Computed values

Q: What does DFT (r2SCAN) give for tetragonal EuB2 (I4/mmm) (remark: not the ground state)?
A: The density of states within about 0.2 eV of the Fermi level is 0.945 states/eV per atom, the mean Fermi velocity is 3.161 10⁵ m/s, the spin polarisation near the Fermi level is 42.87 %, the elastic constant C11 is 101.8 GPa, the elastic constant C12 is 43.30 GPa and the elastic constant C13 is -3.82 GPa.

Q: What does OFR2 give for tetragonal Ta4AlW5 (P4/mmm)?
A: The density of states within about 0.2 eV of the Fermi level is 0.697 states/eV per atom.

Task: estimate the DFT (LDA) result for hexagonal Nb4ZnSnC2 (P-6m2).
Answer: density of states within about 0.2 eV of the Fermi level 0.499 states/eV per atom

Q: What does optB86b-vdW give for monoclinic Sr3CoO6 (C2/m) (on the lattice of Ba3CoO6)?
A: The density of states within about 0.2 eV of the Fermi level is 0.672 states/eV per atom, the spin polarisation near the Fermi level is -97.06 % and the largest spin moment on one atom is 1.416 μB.

Q: What does optPBE-vdW give for tetragonal NbVAu2 (P4/mmm) (+0.75% biaxial strain in the (110) plane)?
A: The density of states within about 0.2 eV of the Fermi level is 1.201 states/eV per atom and the mean Fermi velocity is 3.267 10⁵ m/s.

Q: What does DFT (LDA) give for tetragonal Ag2CuGeS4 (I-4) (on the lattice of Ag2CuSiS4)?
A: The density of states within about 0.2 eV of the Fermi level is 0.631 states/eV per atom.

Task: estimate the DFT (LDA) result for Mg2RuGa3 (R-3m).
Answer: density of states within about 0.2 eV of the Fermi level 0.375 states/eV per atom

Q: What does hybrid DFT (HSE06) give for cubic Hf2MoPt (Fm-3m)?
A: The density of states within about 0.2 eV of the Fermi level is 0.221 states/eV per atom and the mean Fermi velocity is 5.097 10⁵ m/s.

Q: What does N12 give for monoclinic Y2CoGe3 (Cm)?
A: The density of states within about 0.2 eV of the Fermi level is 0.580 states/eV per atom.

Q: What does DFT (r2SCAN) give for tetragonal Zr3AgZn2 (P4/mmm) (remark: doubtful: it relaxed to a cell whose proportions differ from the given one's by over 8%)?
A: The density of states within about 0.2 eV of the Fermi level is 0.565 states/eV per atom, the Drude plasma energy (mean over directions) is 3.279 eV, the Drude plasma energy (in the basal plane) is 3.415 eV, the Drude plasma energy (along c) is 2.990 eV, the resistivity times mean free path, ρλ (mean over directions) is 19.15 10⁻¹⁶ Ω m² and the resistivity times mean free path, ρλ (in the basal plane) is 17.10 10⁻¹⁶ Ω m².

Task: estimate the WC result for tetragonal RuCo2Si3 (P4/mmm).
Answer: density of states within about 0.2 eV of the Fermi level 0.517 states/eV per atom

Task: estimate the BLYP result for hexagonal PtPd (P63/mmc).
Answer: density of states within about 0.2 eV of the Fermi level 2.150 states/eV per atom and mean Fermi velocity 2.606 10⁵ m/s

Q: What does r2SCAN+SOC give for tetragonal Ni3Pd (I4/mmm)?
A: The density of states within about 0.2 eV of the Fermi level is 1.303 states/eV per atom, the largest spin moment on one atom is 0.824 μB and the largest orbital moment on one atom, in size is 0.060 μB.

Task: estimate the HISS result for La2GaSi2 (P4/mbm) (on the lattice of Y2GaSi2).
Answer: density of states within about 0.2 eV of the Fermi level 0.315 states/eV per atom

Q: What does DFT (PBEsol) give for tetragonal MgPd2Ag (P4/mmm)?
A: The density of states within about 0.2 eV of the Fermi level is 0.230 states/eV per atom, the mean Fermi velocity is 8.284 10⁵ m/s, the shear modulus (Hill average) is 32.18 GPa, the Young's modulus (Hill average) is 89.09 GPa, the elastic constant C11 is 132.2 GPa and the elastic constant C12 is 123.0 GPa.

Task: estimate the DFT (r2SCAN) result for alpha-titanium (P63/mmc) (+1% uniaxial strain along [11-20]).
Answer: density of states within about 0.2 eV of the Fermi level 0.943 states/eV per atom, mean Fermi velocity 3.095 10⁵ m/s, energy relative to the unstrained cell 0.801 meV/atom and uniaxial stress, positive in tension 1.409 GPa

Q: What does rVV10 give for rhombohedral In2N (R-3m)?
A: The density of states within about 0.2 eV of the Fermi level is 0.289 states/eV per atom.

Q: What does r2SCAN+SOC give for tetragonal Zr2Ag3 (P4/nmm) (+2% biaxial strain in the (100) plane, other dimensions held)?
A: The density of states within about 0.2 eV of the Fermi level is 0.604 states/eV per atom.

Task: estimate the r2SCAN+rVV10 result for Co2CuAl3 (Cmmm).
Answer: density of states within about 0.2 eV of the Fermi level 0.553 states/eV per atom

Task: estimate the hybrid DFT (HSE06) result for tetragonal Ti2RuZn (P4/mmm) (+2% uniaxial strain along [001]).
Answer: density of states within about 0.2 eV of the Fermi level 0.258 states/eV per atom, mean Fermi velocity 3.402 10⁵ m/s, energy relative to the unstrained cell 2.621 meV/atom and uniaxial stress, positive in tension 2.798 GPa

Q: What does AM05 give for tetragonal PdAl4Si (P4/mmm)?
A: The density of states within about 0.2 eV of the Fermi level is 0.332 states/eV per atom.

Q: What does DFT (PBEsol) give for cubic HfAl7 (Fm-3m)?
A: The density of states within about 0.2 eV of the Fermi level is 0.539 states/eV per atom, the shear modulus (Hill average) is 42.57 GPa, the Young's modulus (Hill average) is 110.9 GPa, the elastic constant C11 is 137.7 GPa, the elastic constant C12 is 71.97 GPa and the elastic constant C44 is 50.60 GPa.

Q: What does vdW-DF-cx give for TaW4 (I4/mmm)?
A: The density of states within about 0.2 eV of the Fermi level is 0.326 states/eV per atom.

Q: What does rev-vdW-DF2 give for cubic Nb6ReAl (Pm-3)?
A: The density of states within about 0.2 eV of the Fermi level is 0.681 states/eV per atom.